crystal; system; method; remark; result
amorphous In-Zn-O with In:Zn = 1:3; "O atom (neighbours Zn at 1.92 Å (which has 4 O), Zn at 1.93 Å (4 O), In at 2.06 Å (5 O), Zn at 2.32 Å (4 O); 3.52 Å from the defect) at an O vacancy (charge +2; the missing O was bonded to 2 In and 1 Zn; nearest metals In at 2.4 Å, In at 2.4 Å, Zn at 2.7 Å, Zn at 3.0 Å and Zn at 3.4 Å)"; LAK on r2SCAN geometries; "such values missed their lab check; a learned potential made the glass"; "¹⁷O quadrupole coupling C_Q (eQV_zz/h) 2.18 MHz; asymmetry η_Q of the quadrupole coupling tensor 0.68"
amorphous Ga-Zn-O with Ga:Zn = 5:1; "O atom (neighbours Ga at 1.80 Å (which has 4 O), Ga at 1.86 Å (6 O), Ga at 2.33 Å (5 O); 3.69 Å from the defect) at an O vacancy (charge 0; the missing O was bonded to 3 Ga; nearest metals Ga at 1.3 Å, Ga at 1.4 Å, Ga at 3.0 Å, Ga at 3.2 Å and Ga at 3.5 Å)"; HSE06 on r2SCAN geometries; "such values missed their lab check; a learned potential made the glass; includes a lasting rearrangement of the glass"; "¹⁷O quadrupole coupling C_Q (eQV_zz/h) 4.29 MHz; asymmetry η_Q of the quadrupole coupling tensor 0.79"
amorphous Ga-Zn-O with Ga:Zn = 1:1; "O atom (bonded to 2 Ga and 1 Zn; 3.54 Å from the defect) at interstitial H (charge -1; as H on metal; nearest metals Zn at 1.6 Å, Zn at 2.2 Å, Zn at 2.4 Å, Zn at 2.8 Å and Ga at 2.8 Å)"; LAK on r2SCAN geometries; "such values missed their lab check; a learned potential made the glass; usually not the lowest form at this charge; includes a lasting rearrangement of the glass"; ¹⁷O quadrupole coupling C_Q (eQV_zz/h) 3.85 MHz
amorphous In-Ga-O with In:Ga = 2:1; "O atom (bonded to 2 In and 1 Ga; 3.06 Å from the defect) at an O vacancy holding one H (charge +1; as H on metal; the missing O was bonded to 4 In; nearest metals In at 2.2 Å, In at 2.2 Å, In at 2.5 Å, In at 2.6 Å and Ga at 3.6 Å)"; DFT-r2SCAN; "such values missed their lab check; a learned potential made the glass; the sign means little, as η is near 1"; "¹⁷O quadrupole coupling C_Q (eQV_zz/h) 3.97 MHz; asymmetry η_Q of the quadrupole coupling tensor 0.98"
amorphous Ga-Zn-O with Ga:Zn = 2:1; "O atom (neighbours Ga at 1.82 Å (which has 5 O), Ga at 1.82 Å (4 O), Zn at 1.98 Å (4 O); 2.67 Å from the defect) at interstitial H (charge -1; as H on metal; nearest metals Ga at 1.5 Å, Zn at 2.4 Å, Ga at 2.5 Å, Ga at 2.9 Å and Ga at 3.3 Å)"; LAK on r2SCAN geometries; "such values missed their lab check; a learned potential made the glass; usually not the lowest form at this charge"; "¹⁷O quadrupole coupling C_Q (eQV_zz/h) 5.01 MHz; asymmetry η_Q of the quadrupole coupling tensor 0.89"
amorphous In-Ga-Zn oxide (In:Ga:Zn = 1:3:6); "O atom (bonded to 1 Ga and 2 Zn; 2.13 Å from the defect) at an O vacancy (charge +2; the missing O was bonded to 2 Ga and 2 Zn; nearest metals Zn at 2.1 Å, Ga at 2.5 Å, Zn at 2.5 Å, Ga at 3.3 Å and Ga at 3.3 Å)"; DFT-r2SCAN; "such values missed their lab check; a learned potential made the glass; includes a lasting rearrangement of the glass"; "¹⁷O quadrupole coupling C_Q (eQV_zz/h) -3.90 MHz; asymmetry η_Q of the quadrupole coupling tensor 0.60"
amorphous In-Zn-O with In:Zn = 1:2; "O atom (bonded to 1 In and 3 Zn; 2.50 Å from the defect) at interstitial H (charge -1; as a hydroxyl; nearest metals Zn at 2.5 Å, In at 2.8 Å, Zn at 2.9 Å, Zn at 3.1 Å and In at 3.1 Å)"; LAK on r2SCAN geometries; "such values missed their lab check; a learned potential made the glass; it may ionize in a larger cell; metals trap two of the electrons, and in HSE06 such forms are almost never as stable as charge +1"; ¹⁷O quadrupole coupling C_Q (eQV_zz/h) 4.23 MHz
amorphous In-Ga-O with In:Ga = 3:1; "O atom (bonded to 3 In; 3.06 Å from the defect) at an O vacancy holding one H (charge +1; as H on metal; the missing O was bonded to 3 In and 1 Ga; nearest metals In at 2.1 Å, Ga at 2.2 Å, In at 2.2 Å, In at 2.5 Å and In at 3.4 Å)"; DFT-r2SCAN; "such values missed their lab check; a learned potential made the glass"; "¹⁷O quadrupole coupling C_Q (eQV_zz/h) 4.68 MHz; asymmetry η_Q of the quadrupole coupling tensor 0.71"
amorphous Ga-Zn oxide (Ga:Zn = 1:5); "O atom (bonded to 1 Ga and 2 Zn; 3.59 Å from the defect) at an O vacancy holding one H (charge -1; as H on metal; the missing O was bonded to 4 Zn; nearest metals Zn at 1.6 Å, Zn at 1.8 Å, Zn at 2.1 Å, Zn at 2.3 Å and Zn at 3.1 Å)"; LAK on r2SCAN geometries; "such values missed their lab check; a learned potential made the glass; it may ionize in a larger cell; metals trap two of the electrons, and in HSE06 such forms are almost never as stable as charge +1"; ¹⁷O quadrupole coupling C_Q (eQV_zz/h) 4.63 MHz
amorphous In-Ga-Zn-O (In:Ga:Zn = 1:1:4); "O atom (bonded to 2 Ga and 1 Zn; 2.81 Å from the defect) at an O vacancy holding one H (charge +1; as H on metal; the missing O was bonded to 1 Ga and 2 Zn; nearest metals Ga at 1.8 Å, Zn at 2.1 Å, Zn at 2.8 Å, Zn at 3.2 Å and Zn at 3.3 Å)"; DFT-r2SCAN; "such values missed their lab check; a learned potential made the glass"; "¹⁷O quadrupole coupling C_Q (eQV_zz/h) 4.29 MHz; asymmetry η_Q of the quadrupole coupling tensor 0.45"
amorphous In-Ga-Zn-O (In:Ga:Zn = 1:1:2); "O atom (bonded to 2 Ga and 1 Zn; 3.11 Å from the defect) at interstitial H (charge -1; as H on metal; nearest metals Zn at 1.6 Å, Ga at 1.7 Å, Ga at 3.5 Å, In at 3.5 Å and In at 3.6 Å)"; HSE06 on r2SCAN geometries; "such values missed their lab check; a learned potential made the glass; usually not the lowest form at this charge"; ¹⁷O quadrupole coupling C_Q (eQV_zz/h) 5.53 MHz
amorphous In-Zn oxide (In:Zn = 1:5); "O atom (bonded to 2 In and 2 Zn; 3.66 Å from the defect) at an O vacancy (charge +2; the missing O was bonded to 1 In and 3 Zn; nearest metals Zn at 2.2 Å, In at 2.3 Å, Zn at 2.3 Å, Zn at 2.5 Å and Zn at 3.3 Å)"; DFT-r2SCAN; "such values missed their lab check; a learned potential made the glass"; "¹⁷O quadrupole coupling C_Q (eQV_zz/h) 2.89 MHz; asymmetry η_Q of the quadrupole coupling tensor 0.36"
Ga2O3 in the amorphous phase; O atom (bonded to 3 Ga at 1.85 to 1.88 Å) (the higher in coupling of 2 such), quenched sample no. 8, free of defects; DFT-r2SCAN; "such values missed their lab check; a learned potential made the glass"; "¹⁷O quadrupole coupling C_Q (eQV_zz/h) 5.40 MHz; asymmetry η_Q of the quadrupole coupling tensor 0.26"
amorphous In-Ga-Zn-O (In:Ga:Zn = 1:4:1); "O atom (bonded to 2 Ga; to 3 Ga without the defect; 2.44 Å from the defect) at an O vacancy holding one H (charge -1; as H on metal; the missing O was bonded to 3 Ga and 1 Zn; nearest metals Ga at 1.5 Å, Ga at 1.8 Å, Zn at 2.2 Å, Ga at 2.4 Å and Zn at 3.4 Å)"; LAK on r2SCAN geometries; "such values missed their lab check; a learned potential made the glass; it may ionize in a larger cell; metals trap two of the electrons, and in HSE06 such forms are almost never as stable as charge +1"; ¹⁷O quadrupole coupling C_Q (eQV_zz/h) -6.28 MHz
amorphous In-Ga-Zn-O (In:Ga:Zn = 3:1:2); "O atom (bonded to 2 In and 1 Ga; to 3 In without the defect; 2.73 Å from the defect) at an O vacancy with one H 4.4 Å away (charge -1; as H on metal; the missing O was bonded to 3 In; the metals nearest to the vacant site are In at 1.5 Å, In at 2.2 Å, Ga at 2.5 Å, In at 2.7 Å and In at 3.5 Å)"; LAK on r2SCAN geometries; "such values missed their lab check; a learned potential made the glass; it may ionize in a larger cell; metals trap two of the electrons, and in HSE06 such forms are almost never as stable as charge +1; includes a lasting rearrangement of the glass"; ¹⁷O quadrupole coupling C_Q (eQV_zz/h) 3.99 MHz
amorphous Ga-Zn-O with Ga:Zn = 1:2; O atom (bonded to 2 Ga and 2 Zn at 1.87 to 2.28 Å), quenched sample no. 6, free of defects; DFT-r2SCAN; "such values missed their lab check; a learned potential made the glass"; "¹⁷O quadrupole coupling C_Q (eQV_zz/h) -4.66 MHz; asymmetry η_Q of the quadrupole coupling tensor 0.75"
amorphous In-Zn-O with In:Zn = 1:1; "O atom (bonded to 3 In and 1 Zn; 3.81 Å from the defect) at an O vacancy (charge +2; the missing O was bonded to 2 In and 2 Zn; nearest metals Zn at 2.1 Å, Zn at 2.2 Å, In at 2.3 Å, In at 2.8 Å and In at 3.3 Å)"; LAK on r2SCAN geometries; "such values missed their lab check; a learned potential made the glass"; ¹⁷O quadrupole coupling C_Q (eQV_zz/h) -1.39 MHz
amorphous In-Ga-O with In:Ga = 1:1; "O atom (bonded to 1 In and 2 Ga; to 2 In and 2 Ga without the defect; 2.55 Å from the defect) at an O vacancy with one H 3.3 Å away (charge -1; as H on metal; the missing O was bonded to 1 In and 2 Ga; the metals nearest to the vacant site are In at 1.5 Å, Ga at 1.7 Å, Ga at 2.7 Å, Ga at 3.5 Å and In at 3.7 Å)"; HSE06 on r2SCAN geometries; "such values missed their lab check; a learned potential made the glass; metals trap two of the electrons, and in HSE06 such forms are almost never as stable as charge +1; the sign means little, as η is near 1"; ¹⁷O quadrupole coupling C_Q (eQV_zz/h) 4.32 MHz
amorphous In-Ga-Zn-O (In:Ga:Zn = 3:1:1); "O atom (bonded to 3 In; 2.87 Å from the defect) at interstitial H (charge +1; as a hydroxyl; nearest metals In at 2.4 Å, Zn at 2.5 Å, Zn at 2.6 Å, In at 2.6 Å and In at 2.6 Å)"; LAK on r2SCAN geometries; "such values missed their lab check; a learned potential made the glass"; ¹⁷O quadrupole coupling C_Q (eQV_zz/h) 4.51 MHz
amorphous In-Ga-Zn-O (In:Ga:Zn = 2:3:1); "O atom (bonded to 1 In, 1 Ga and 1 Zn; 2.08 Å from the defect) at interstitial H (charge +1; as a hydroxyl; nearest metals Ga at 2.3 Å, Zn at 2.5 Å, In at 2.6 Å, Ga at 3.0 Å and In at 3.2 Å)"; LAK on r2SCAN geometries; "such values missed their lab check; a learned potential made the glass"; ¹⁷O quadrupole coupling C_Q (eQV_zz/h) -4.12 MHz
amorphous In-Zn-O with In:Zn = 5:1; "O atom (bonded to 4 In; 3.57 Å from the defect) at an O vacancy (charge 0; the missing O was bonded to 3 In and 1 Zn; nearest metals In at 2.1 Å, Zn at 2.1 Å, In at 2.1 Å, In at 2.4 Å and In at 3.8 Å)"; HSE06 on r2SCAN geometries; "such values missed their lab check; a learned potential made the glass; it may ionize in a larger cell; the sign means little, as η is near 1"; ¹⁷O quadrupole coupling C_Q (eQV_zz/h) -1.06 MHz
amorphous In-Ga-Zn-O (In:Ga:Zn = 1:2:1); O atom (bonded to 2 Ga and 1 Zn at 1.83 to 2.01 Å), quenched sample no. 8, free of defects; DFT-r2SCAN; "such values missed their lab check; a learned potential made the glass"; "¹⁷O quadrupole coupling C_Q (eQV_zz/h) 5.55 MHz; asymmetry η_Q of the quadrupole coupling tensor 0.60"
amorphous In-Ga-Zn-O (In:Ga:Zn = 2:1:2); O atom (bonded to 3 In and 1 Ga at 2.04 to 2.29 Å), quenched sample no. 7, free of defects; HSE06 on r2SCAN geometries; "such values missed their lab check; a learned potential made the glass"; ¹⁷O quadrupole coupling C_Q (eQV_zz/h) -2.99 MHz
amorphous In-Zn-O with In:Zn = 2:1; "O atom (bonded to 3 In; 3.24 Å from the defect) at two interstitial H from a split H2 (charge 0; as one H on metal and a hydroxyl; the metals nearest to either H are Zn at 1.6 Å, Zn at 1.7 Å, In at 2.6 Å, Zn at 2.6 Å and In at 2.6 Å)"; DFT-r2SCAN; "such values missed their lab check; a learned potential made the glass"; "¹⁷O quadrupole coupling C_Q (eQV_zz/h) 4.69 MHz; asymmetry η_Q of the quadrupole coupling tensor 0.32"
InGaZnO4 quenched into the amorphous state at 3 K ps⁻¹; O atom (bonded to 2 In, 1 Ga and 1 Zn at 1.83 to 2.33 Å), quenched sample no. 6, free of defects; DFT-r2SCAN; "such values missed their lab check; a learned potential made the glass"; "¹⁷O quadrupole coupling C_Q (eQV_zz/h) -2.66 MHz; asymmetry η_Q of the quadrupole coupling tensor 0.50"
amorphous In-Ga-Zn-O (In:Ga:Zn = 4:1:1); "O atom (bonded to 2 In and 1 Zn; 3.10 Å from the defect) at an O vacancy (charge 0; the missing O was bonded to 3 In and 1 Zn; nearest metals In at 1.9 Å, In at 2.2 Å, Zn at 2.5 Å, In at 2.6 Å and Ga at 3.2 Å)"; DFT-r2SCAN; "such values missed their lab check; a learned potential made the glass"; "¹⁷O quadrupole coupling C_Q (eQV_zz/h) 5.34 MHz; asymmetry η_Q of the quadrupole coupling tensor 0.50"
amorphous In-Ga-Zn-O (In:Ga:Zn = 2:1:1); "O atom (bonded to 2 Ga and 1 Zn; to 1 In, 2 Ga and 1 Zn without the defect; 1.56 Å from the defect) at an O vacancy (charge +2; the missing O was bonded to 1 In, 2 Ga and 1 Zn; nearest metals In at 1.9 Å, Ga at 2.2 Å, Zn at 2.2 Å, Ga at 2.3 Å and Zn at 2.9 Å)"; LAK on r2SCAN geometries; "such values missed their lab check; a learned potential made the glass; the sign means little, as η is near 1"; ¹⁷O quadrupole coupling C_Q (eQV_zz/h) 3.68 MHz
amorphous In-Ga-O with In:Ga = 1:2; O atom (bonded to 1 In and 2 Ga at 1.91 to 2.17 Å), quenched sample no. 8, free of defects; HSE06 on r2SCAN geometries; "such values missed their lab check; a learned potential made the glass"; ¹⁷O quadrupole coupling C_Q (eQV_zz/h) 5.43 MHz
In2O3 in the amorphous phase; O atom (bonded to 3 In at 2.03 to 2.07 Å), quenched sample no. 6, free of defects; DFT-r2SCAN; "such values missed their lab check; a learned potential made the glass"; "¹⁷O quadrupole coupling C_Q (eQV_zz/h) 5.44 MHz; asymmetry η_Q of the quadrupole coupling tensor 0.36"
amorphous In-Ga-Zn-O (In:Ga:Zn = 5:1:6); "O atom (bonded to 2 In and 2 Zn; 2.91 Å from the defect) at interstitial H (charge +1; as a hydroxyl; nearest metals Ga at 2.4 Å, In at 2.6 Å, Zn at 2.9 Å, In at 3.1 Å and In at 3.2 Å)"; LAK on r2SCAN geometries; "such values missed their lab check; a learned potential made the glass"; ¹⁷O quadrupole coupling C_Q (eQV_zz/h) 3.64 MHz
amorphous In-Ga-Zn-O (In:Ga:Zn = 10:1:1); "O atom (bonded to 4 In; 2.57 Å from the defect) at an O vacancy holding two H (charge +2; as one H on metal and a hydroxyl; the missing O was bonded to 2 Ga and 1 Zn; nearest metals Ga at 1.8 Å, Zn at 1.9 Å, Ga at 2.8 Å, Ga at 3.2 Å and In at 3.5 Å)"; DFT-r2SCAN; "such values missed their lab check; a learned potential made the glass"; "¹⁷O quadrupole coupling C_Q (eQV_zz/h) 3.07 MHz; asymmetry η_Q of the quadrupole coupling tensor 0.47"